DFT results

Within DFT (PBEsol), ZrAg$_2$SeTe$_2$ [Cmc2$_1$, no. 36] is found to have a formation energy of -0.49 eV/atom. PdRbCsH$_2$ [R3m, no. 160] was studied in DFT (r2SCAN), where its formation energy equals -0.29 eV/atom. Mo$_3$AlV$_4$ [Fmmm, no. 69] was studied in hybrid DFT (HSE06), where its formation energy equals -0.15 eV/atom. Within rMS-RPBEl, BaSrAl3GaO8 [P3] is found to have a formation energy of -2.74 eV/atom. NbSi [Pm$\bar{3}$m, no. 221] was studied in RPA@r2SCAN, where its formation energy equals -0.14 eV/atom. PdRuAl$_2$ [Fm$\bar{3}$m, no. 225] was studied in DFT (r2SCAN), where its formation energy equals -0.85 eV/atom. HfPbO$_3$ [R3c, no. 161] was studied in vdW-DF-C09 (remark: doubtful: it includes the strain energy of another functional's geometry), where its formation energy equals -2.89 eV/atom. GaRuSc [Imma, no. 74] was studied in hybrid DFT (HSE06) (remark: doubtful: it includes the strain energy of another functional's geometry), where its formation energy equals -0.68 eV/atom. Within hybrid DFT (HSE06), SrN$_6$ [Fddd, no. 70] is found to have a formation energy of -0.09 eV/atom. In the lab, SrN6 (Fddd) shows a formation enthalpy of 8.8 kJ/mol (298 K). Within DFT (r2SCAN), YSeF [Pnma, no. 62] (remark: doubtful) is found to have a formation energy of -3.22 eV/atom. GaRuTi [Imma, no. 74] was studied in PET-OMat-S (machine-learned potential), where its formation energy equals -0.36 eV/atom. Within DFT (PBEsol), LiGeP [P3m1, no. 156] is found to have a formation energy of -0.30 eV/atom. GaZnCaSr [F$\bar{4}$3m, no. 216] was studied in DFT (PBEsol), where its formation energy equals -0.29 eV/atom. Within PET-OMAD-S (machine-learned potential), Na2ScGaS4 [I-4] is found to have a formation energy of -1.24 eV/atom. Within r2SCAN+SOC, SnAg$_2$Au$_3$ [R32, no. 155] is found to have a formation energy of -0.02 eV/atom. Li$_2$RbCsBr$_2$Cl$_2$ [Amm2, no. 38] was studied in WC (remark: doubtful: it includes the strain energy of another functional's geometry), where its formation energy equals -1.84 eV/atom. Within hybrid DFT (HSE06), KSbTe$_2$ [P4mm, no. 99] is found to have a formation energy of -0.46 eV/atom. Al$_2$Cu [Cmmm, no. 65] was studied in hybrid DFT (HSE06), where its formation energy equals -0.05 eV/atom. When Al2Cu (θ, I4/mcm) is measured, the formation enthalpy is -40.2 kJ/mol, or -0.139 eV/atom. Within hybrid DFT (HSE06), SnCdCuAgSe$_3$S [P1, no. 1] is found to have a formation energy of -0.47 eV/atom. Within DFT (PBEsol), Pb$_2$HfSiO$_8$ [I$\bar{4}$m2, no. 119] is found to have a formation energy of -1.86 eV/atom. Within hybrid DFT (HSE06), In$_4$GaZnLa$_6$ [I4/mmm, no. 139] is found to have a formation energy of -0.60 eV/atom. PtRhSi [F-43m] was studied in DFT (LDA), where its formation energy equals -0.80 eV/atom. Within DFT (PBEsol), VWSiGe [Pmm2, no. 25] is found to have a formation energy of -0.13 eV/atom. La6P4SeS [C2/m] was studied in BEEF-vdW, where its formation energy equals -1.83 eV/atom. Within DFT (LDA), In$_4$PAsBi$_2$ [P$\bar{4}$2m, no. 111] (remark: doubtful: it includes the strain energy of another functional's geometry) is found to have a formation energy of -0.02 eV/atom. GaIn$_2$P$_3$ [P3m1, no. 156] was studied in DFT (r2SCAN), where its formation energy equals -0.39 eV/atom. PdLaMgSi$_2$ [I$\bar{4}$m2, no. 119] was studied in mBEEF, where its formation energy equals -0.78 eV/atom. SnZn$_2$Cs$_2$Te$_4$ [C2/m, no. 12] was studied in DFT (LDA), where its formation energy equals -0.65 eV/atom. Within r2SCAN+SOC, Ga$_6$LaSi [P4/mmm, no. 123] is found to have a formation energy of -0.27 eV/atom. Within revTPSS, ZrN [P-62m] (remark: doubtful: it includes the strain energy of another functional's geometry) is found to have a formation energy of -1.52 eV/atom. In experiments on ZrN (Fm-3m), the formation enthalpy is -368.4 kJ/mol (298 K). Within DFT (PBEsol), MoAlSiN [P6$_3$mc, no. 186] is found to have a formation energy of -0.11 eV/atom. Within r2SCAN+D3(BJ)+SOC, Au$_2$PtCuLa$_2$Ge$_4$ [C222, no. 21] (remark: doubtful: it includes the strain energy of another functional's geometry) is found to have a formation energy of -0.70 eV/atom.